Calculated properties

SnPtO₄ (space group No. 109) / r2SCAN-L / mean electron mass 0.46 m_e
NaGaSe2 (space group P-3m1) / PBEsol+SOC / mean electron mass 0.37 m_e
Ba2Sb2Se5 (space group P21/c) / PBEsol / mean electron mass 0.46 m_e
SrSn₂Te₃ (space group No. 164) / PBEsol / mean electron mass 0.16 m_e
NaAlSnTe₄ (space group No. 82) / LDA / mean electron mass 0.35 m_e
Sr₂CaB₂O₆ (space group No. 12) / LDA / mean electron mass 0.56 m_e
ZnSiPAs (space group No. 9) / MVS / mean electron mass 0.34 m_e
Mn2As5P3 (space group P1) / r²SCAN (remark: doubtful: the gap is so narrow that the bands may be inverted) / mean electron mass 0.97 m_e
Na2CdGeS4 (space group I-42m) / vdW-DF3-opt1 / mean electron mass 0.49 m_e
SrSb2HfO6 (space group R3) / r²SCAN / mean electron mass 0.79 m_e
Au₂MgSiSe₂Te₂ (space group No. 5) / TASK (remark: doubtful) / mean electron mass 0.91 m_e
CdMgAsO₄F (space group No. 15) / PBEsol / mean electron mass 0.33 m_e
Mg₂In₂Br₅Cl (space group No. 139) / r²SCAN / mean electron mass 0.36 m_e
Be₂Hg₂ZnS₅ (space group No. 119) / r²SCAN / mean electron mass 0.18 m_e
ReSSe (space group No. 216) / HISS / mean electron mass 0.43 m_e
Ga5Al3Sb7As (space group Pm) / r²SCAN (remark: doubtful) / mean electron mass 0.06 m_e